Simulation summary

Within PBE0, BaSrW2O8 in I-4 (remark: doubtful: it includes the strain energy of another functional's geometry) is found to have an energy relative to the composition-weighted average of BaWO$_4$ and SrWO$_4$ in their I41/a forms of 8.935 meV atom⁻¹.